DFT results

When ZnAlPS (R3m, No. 160) is calculated with DFT-r2SCAN, the main component Vzz of the EFG tensor at Zn is -4.10 ×10²¹ V/m², the η of the EFG at Zn is 0.00, the absolute value of eQV_zz/h at the zinc nucleus is 12.1 MHz, the highest NQR transition frequency for Zn is 3.63 MHz, the main component Vzz of the EFG tensor at Al is 1.71 ×10²¹ V/m² and the η of the EFG at Al is 0.00.
We ran r2SCAN+rVV10 on Y2AsTe (P63/mmc, No. 194) and found that its main component Vzz of the EFG tensor at Te is 3.79 ×10²¹ V/m² and its η of the EFG at Te is 0.00.
When SrPdCuP2 (I-4m2) is calculated with DFT-r2SCAN, the main component Vzz of the EFG tensor at Sr is -0.78 ×10²¹ V/m², the η of the EFG at Sr is 0.00, the absolute value of eQV_zz/h at the strontium nucleus is 5.74 MHz, the highest NQR transition frequency for Sr is 0.957 MHz, the main component Vzz of the EFG tensor at Cu is 0.44 ×10²¹ V/m² and the η of the EFG at Cu is 0.00.
We ran DFT-r2SCAN on MgScGaS4 (Imma, No. 74) and found that its main component Vzz of the EFG tensor at Mg is 0.52 ×10²¹ V/m², its η of the EFG at Mg is 0.38, its absolute value of eQV_zz/h at the magnesium nucleus is 2.52 MHz, its highest NQR transition frequency for Mg is 0.736 MHz, its main component Vzz of the EFG tensor at Sc is 1.39 ×10²¹ V/m² and its η of the EFG at Sc is 0.50.
When YCd2NpO6 (R3) is calculated with r2SCAN+U, the main component Vzz of the EFG tensor at Y is 1.44 ×10²¹ V/m² and the η of the EFG at Y is 0.00.
When SrLa2Ni2 (P4/mbm) is calculated with DFT-r2SCAN, the main component Vzz of the EFG tensor at Sr is 3.87 ×10²¹ V/m², the η of the EFG at Sr is 0.00, the absolute value of eQV_zz/h at the strontium nucleus is 28.6 MHz, the highest NQR transition frequency for Sr is 4.76 MHz, the main component Vzz of the EFG tensor at La is 9.77 ×10²¹ V/m² and the η of the EFG at La is 0.00.
When Sr3Pt4Al4 (I-43m, No. 217) is calculated with DFT-r2SCAN, the main component Vzz of the EFG tensor at Sr is -7.23 ×10²¹ V/m², the η of the EFG at Sr is 0.00, the absolute value of eQV_zz/h at the strontium nucleus is 53.3 MHz, the highest NQR transition frequency for Sr is 8.88 MHz, the main component Vzz of the EFG tensor at Al is -1.02 ×10²¹ V/m² and the η of the EFG at Al is 0.00.
We ran r2SCAN+rVV10 on Sr6Bi2PI3 (C2/m, No. 12) and found that its main component Vzz of the EFG tensor at Bi is 12.5 ×10²¹ V/m², its η of the EFG at Bi is 0.01, its absolute value of eQV_zz/h at the bismuth nucleus is 127 MHz, its highest NQR transition frequency for Bi is 21.2 MHz, its main component Vzz of the EFG tensor at P is 1.61 ×10²¹ V/m² and its η of the EFG at P is 0.01.
We ran r2SCAN+rVV10 on SnBiSb2 (P4/mmm, No. 123) and found that its main component Vzz of the EFG tensor at Bi is 0.58 ×10²¹ V/m², its η of the EFG at Bi is 0.00, its absolute value of eQV_zz/h at the bismuth nucleus is 5.89 MHz and its highest NQR transition frequency for Bi is 0.981 MHz.
When Ca2Pd6Sb (C2/m) is calculated with DFT-r2SCAN, the main component Vzz of the EFG tensor at Ca is 0.81 ×10²¹ V/m², the η of the EFG at Ca is 0.06, the absolute value of eQV_zz/h at the calcium nucleus is 0.799 MHz, the highest NQR transition frequency for Ca is 0.171 MHz, the main component Vzz of the EFG tensor at Sb is -12.4 ×10²¹ V/m² and the η of the EFG at Sb is 0.43.
We ran DFT-r2SCAN on La6Pt13Al4 (Im-3m, No. 229) and found that its main component Vzz of the EFG tensor at La is 14.7 ×10²¹ V/m², its η of the EFG at La is 0.00, its absolute value of eQV_zz/h at the lanthanum nucleus is 73.1 MHz, its highest NQR transition frequency for La is 15.7 MHz, its main component Vzz of the EFG tensor at Al is 4.19 ×10²¹ V/m² and its η of the EFG at Al is 0.00.
When HfZrN (P3m1, No. 156) is calculated with DFT-r2SCAN, the main component Vzz of the EFG tensor at Hf is -1.74 ×10²¹ V/m², the η of the EFG at Hf is 0.00, the absolute value of eQV_zz/h at the hafnium nucleus is 141 MHz, the highest NQR transition frequency for Hf is 30.3 MHz, the main component Vzz of the EFG tensor at Zr is -0.96 ×10²¹ V/m² and the η of the EFG at Zr is 0.00.
We ran DFT-r2SCAN on YCu2Al (R-3m, No. 166) and found that its main component Vzz of the EFG tensor at Al is 2.50 ×10²¹ V/m², its η of the EFG at Al is 0.00, its absolute value of eQV_zz/h at the aluminum nucleus is 8.88 MHz and its highest NQR transition frequency for Al is 2.66 MHz.
We ran DFT-r2SCAN on MoMnPt6 (P4/mmm) and found that its main component Vzz of the EFG tensor at Mn is 1.07 ×10²¹ V/m², its η of the EFG at Mn is 0.00, its absolute value of eQV_zz/h at the manganese nucleus is 8.55 MHz and its highest NQR transition frequency for Mn is 2.56 MHz.
We ran r2SCAN+U on MgFeInO4 (Imma, No. 74) and found that its main component Vzz of the EFG tensor at Mg is 0.43 ×10²¹ V/m², its η of the EFG at Mg is 0.65, its absolute value of eQV_zz/h at the magnesium nucleus is 2.07 MHz, its highest NQR transition frequency for Mg is 0.580 MHz, its main component Vzz of the EFG tensor at Fe is -1.86 ×10²¹ V/m² and its η of the EFG at Fe is 0.82.
When Li2CaPaSe4 (I-4m2) is calculated with DFT-r2SCAN, the main component Vzz of the EFG tensor at Ca is 0.64 ×10²¹ V/m², the η of the EFG at Ca is 0.00, the absolute value of eQV_zz/h at the calcium nucleus is 0.633 MHz and the highest NQR transition frequency for Ca is 0.136 MHz.